| Formula | Space group | System | measured | Theory | Remark | Result |
|---|---|---|---|---|---|---|
| Ru3Co2 | P-3m1 | - | - | GGA-PBEsol | - | magnetic moment 0.4 μB/atom |
| BaMgAl | P4/nmm | - | - | GGA-PBEsol | - | volume 31 Å³/atom |
| MgZnPt6 | Fm-3m | - | - | r²SCAN | - | formation energy -0.5 eV/atom |
| FePt₃ | P4/mmm | point defect Ni_Pt (site 2 of 2), 1/24 substitution | - | GGA-PBEsol | doubtful | net spin moment of the cell 0.341 μB |
| Hf4ZrS9Se | P3m1 | neutral Hf interstitial, 60-atom cell | - | rMS-RPBEl | doubtful | net spin moment of the cell 0.490 μB; largest spin moment on one atom 0.047 μB |
| La₄PtCu₃ | Pmm2 | - | - | r²SCAN | - | elastic Debye temperature 135.7 K |
| TiNiP | Pnma | (001) surface, 6.9 Å film | - | WC | - | density of states within about 0.2 eV of the Fermi level 0.776 states/eV per atom; spin polarisation near the Fermi level 11.35 %; largest spin moment on one atom 0.741 μB |
| LaAu₂Ag₂ | I4/mmm | - | - | N12 | - | volume 22 Å³/atom |
| Ba₃AlN₃ | P6₃/m | point defect Sn_Al, 1/6 substitution | - | HSE | - | calculated widest gap near the Fermi level 0.896 eV; calculated gap between filled and empty levels 0.000 eV |
| Cs₂AgF₄ | I4/mmm | - | Cs2AgF4 (phase not stated): optical gap = 2.2 eV (charge-transfer absorption, optical absorption) | optPBE-vdW | - | calculated band gap 0.0 eV |
| CdZn₂STe₂(112̄0) slab | P3m1 | 6.4 Å thick film | - | HSE | - | surface energy 0.3 J/m2 |
| MgLaSc₂Pd₄(112̄0) slab | R3̄m | 11.4 Å thick film | - | BEEF-vdW | doubtful: it includes the strain energy of another functional's geometry | surface energy 1.1 J/m2 |
| manganese aluminum | Pm3̄m | point defect Re_Al, 1/16 substitution | - | GGA-PBEsol | - | density of states within about 0.4 eV of the Fermi level 0.962 states/eV per atom; spin polarisation near the Fermi level -74.44 %; largest spin moment on one atom 1.890 μB |
| TlSbF6 | C2/m | (100) surface, 11.4 Å film | - | HSE | - | electron affinity 3.8 eV |
| Nb₂Au(100) slab | P4/nmm | 5.0 Å thick film | - | r2SCAN+rVV10 | - | work function 3.9 eV |
| Ta₂HfVC₃ | P1 | - | - | GGA-PBEsol | - | density of states within about 0.4 eV of the Fermi level 0.403 states/eV per atom; energy of mixing from Ta2V2C3 and Ta2Hf2C3 in the C2/m structure 44.46 meV/atom |